{"compound": "Ba3FeTa2O9", "space_group": "P-3m1", "system": "-3% biaxial strain in the (0001) plane", "method": "r²SCAN+rVV10", "remark": "doubtful: the run may have ended in a false, metastable or unconverged electronic or spin state", "density of states within about 0.4 eV of the Fermi energy [states/eV per atom]": 0.160, "spin polarisation near the Fermi level [%]": -99.88}
{"compound": "Sc4RuCo", "space_group": "P4/mmm, No. 123", "method": "SevenNet-0 (machine-learned potential)", "remark": "without LO-TO splitting", "highest-frequency Γ mode without LO–TO splitting [1/cm]": 258}
{"compound": "Mn5CoNi", "space_group": "R3m, No. 160", "system": "+2% (0001) biaxial strain", "method": "HSE06", "density of states within about 0.2 eV of the Fermi energy [states/eV per atom]": 0.766, "energy relative to the unstrained structure [meV per atom]": 15.52, "average in-plane stress (tensile positive) [GPa]": 12.10}
{"compound": "TaAu6Ni", "space_group": "P4/mmm, No. 123", "method": "r2SCAN", "volume per atom [A^3/atom]": 16.7}
{"compound": "ScAlN2", "space_group": "R-3m, No. 166", "method": "r2SCAN", "min. optical phonon freq. at Γ (imag. as negative) [1/cm]": 222.3}
{"compound": "C4H6N6Se3", "space_group": "C2/c, No. 15", "method": "LDA", "remark": "doubtful", "m_e* [m₀]": 6.97}
{"compound": "Y3Cu2Pd2Ga4", "space_group": "Cm, No. 8", "system": "+4.5% (001) biaxial strain", "method": "PBEsol", "volume per atom [A^3/atom]": 18.6}
{"compound": "Na4ZnSb2", "space_group": "R-3m, No. 166", "method": "HSE06", "calculated bandgap energy [eV]": 1.32}
{"compound": "BeCu2GeS4", "space_group": "I-4, No. 82", "system": "-0.5% (001) biaxial strain", "method": "HSE12s", "absorption edge at α = 10 μm⁻¹ [eV]": 3.221, "optical reflectivity at a wavelength of 589 nm [%]": 21.71, "refractive index at a wavelength of 589 nm": 2.745, "imaginary refractive index (589 nm)": 0.000, "refractive index at a wavelength of 193 nm": 2.850, "imaginary refractive index (193 nm)": 1.119}
{"compound": "Pb4Sn3Te7", "space_group": "R3m", "system": "-3.6% biaxial strain in the (0001) plane, other dimensions held", "method": "HSE06", "calculated bandgap energy [eV]": 0.15}
{"compound": "Ni4BPb", "space_group": "P4/mmm", "method": "HSE06", "calculated bandgap energy [eV]": 0.00}
{"compound": "PbCd4Se5", "space_group": "Imm2, No. 44", "system": "uniaxial strain ∥ [001]: -3%", "method": "HSE12", "calculated bandgap energy [eV]": 2.17}
{"compound": "Sc2MnGeO6", "space_group": "R3, No. 146", "method": "HSE06", "net magnetization [μ_B/atom]": 0.50}
{"compound": "Ni2Ge", "space_group": "P4/nmm", "system": "+2% biaxial strain in the (001) plane", "method": "MS0", "remark": "doubtful: the average over energy may be far from the value at the Fermi level itself, and can even change the other way", "density of states within about 0.2 eV of the Fermi energy [states/eV per atom]": 0.284}
{"compound": "NaLiZnO2", "space_group": "P3m1", "system": "-1.2% uniaxial strain along [0001]", "method": "LDA", "m_e* [m₀]": 0.29}
{"compound": "MgZr4N5", "space_group": "Immm, No. 71", "system": "(001) in-plane biaxial strain of +3%, no out-of-plane cell relaxation", "method": "AM05", "density of states within about 0.2 eV of the Fermi energy [states/eV per atom]": 0.268}